formula & space group & system & theory & remark & length of the most stretched Sc–N bond at 10% tensile strain [Å] & length of the most stretched Sc–N bond at 12.5% tensile strain [Å] & length of the most stretched Sc–N bond at 15% tensile strain [Å] & length of the most stretched Sc–N bond at 17.5% tensile strain [Å] & length of the most stretched Sc–N bond at 20% tensile strain [Å] & length of the most stretched Sc–N bond at 22.5% tensile strain [Å] \\
\hline
ScN & Fm-3m & under uniaxial tension along [111], all other stress components relaxed & r2SCAN & past the first instability in r2SCAN & 2.310 & 2.329 & 2.348 & 2.369 & 2.390 & 2.412 \\